| Formula | Symmetry | Case | Functional | Remark | Result |
|---|---|---|---|---|---|
| LaAu3SiAl | P2/m | -1.5% uniaxial strain along [100] | GGA-PBEsol | - | DOS within ~0.2 eV of EF 0.361 states/eV per atom; strain-induced change in total energy 1.879 meV per atom; uniaxial tensile stress (negative in compression) -2.052 GPa |
| NbMoTe4 | P-6m2 | -1.5% uniaxial strain along [11-20] | rVV10 | - | DOS within ~0.2 eV of EF 0.561 states/eV per atom; strain-induced change in total energy 1.734 meV per atom; uniaxial tensile stress (negative in compression) -1.286 GPa |
| Ga3P2Sb | P3m1 | - | GGA-PBEsol | - | DOS within ~0.2 eV of EF 0.034 states/eV per atom |
| Hf2ZrCN | R3m | -1.5% (0001) biaxial strain, out-of-plane dimension fixed | r²SCAN | - | DOS within ~0.2 eV of EF 0.671 states/eV per atom; strain-induced change in total energy 9.785 meV per atom; average in-plane normal stress (+ tensile, − compressive) -7.108 GPa |
| Zr3WRu2Si3 | Amm2 | +1.5% biaxial strain in the (100) plane | MS2 | - | DOS within ~0.2 eV of EF 0.326 states/eV per atom; strain-induced change in total energy 6.577 meV per atom; average in-plane normal stress (+ tensile, − compressive) 4.332 GPa |
| PtCoSi | F-43m | - | GGA-PBEsol | - | DOS within ~0.2 eV of EF 0.507 states/eV per atom; Fermi-surface average of vF 5.676 10⁵ m/s; Voigt–Reuss–Hill shear modulus 79.20 GPa; modulus of elasticity (Hill average) 212.3 GPa; Poisson's ratio (Hill) 0.340; longitudinal sound speed in the polycrystalline material 5.316 km s⁻¹ |
| Mg4InSb | R-3m | - | GGA-PBEsol | doubtful | DOS within ~0.2 eV of EF 0.237 states/eV per atom |
| PbSi3C3Sn | P3m1 | - | r²SCAN | doubtful | DOS within ~0.2 eV of EF 0.178 states/eV per atom |
| TiPtPd2Si4 | Pm | [010] axis strained uniaxially by -3% | GGA-PBEsol | - | DOS within ~0.2 eV of EF 0.593 states/eV per atom; strain-induced change in total energy 2.897 meV per atom; uniaxial tensile stress (negative in compression) -1.466 GPa |
| ZrMoS4 | P2/m | - | LDA | - | DOS within ~0.2 eV of EF 0.688 states/eV per atom; maximum site-projected spin moment 0.000 μB |
| AgSn3 | Pm-3m | - | r²SCAN | doubtful | DOS within ~0.2 eV of EF 0.346 states/eV per atom |
| fcc Cu | - | - | r²SCAN | - | DOS within ~0.2 eV of EF 0.281 states/eV per atom; Fermi-surface average of vF 11.56 10⁵ m/s |
| Mo2RhPt | Pmm2 | +1.6% biaxial strain in the (100) plane | GGA-PBEsol | - | DOS within ~0.2 eV of EF 0.919 states/eV per atom; strain-induced change in total energy 9.060 meV per atom; average in-plane normal stress (+ tensile, − compressive) 6.066 GPa |
| SnHg3S4 | P4/mmm | - | r²SCAN+rVV10 | - | DOS within ~0.2 eV of EF 0.237 states/eV per atom |
| YIn3N4 | Pm-3m | - | GGA-PBEsol | doubtful | DOS within ~0.2 eV of EF 0.020 states/eV per atom |
| In3PSb2 | P3m1 | using the In3AsSb2 cell parameters | r²SCAN | - | DOS within ~0.2 eV of EF 0.035 states/eV per atom |